Ti2Ni2GeSi [Pmn21] by r2SCAN meta-GGA (remark: doubtful: it includes the strain energy of another functional's geometry) => formation enthalpy -0.78 eV atom⁻¹
NbP [I41md] by DFT (PBEsol) => formation enthalpy -1.11 eV atom⁻¹